## BiSbSe3 (Pnma)
PBEsol results
volume: 26.9 Å³ per atom